Calculated properties

1. β-cristobalite silica (I-42d): SCAN+rVV10 CBM effective mass 0.54 m₀; vs observed: SiO2 (amorphous): electron mass 0.5 m_e (film, tunnelling effective mass, thermally grown thin oxide, Fowler-Nordheim tunnelling)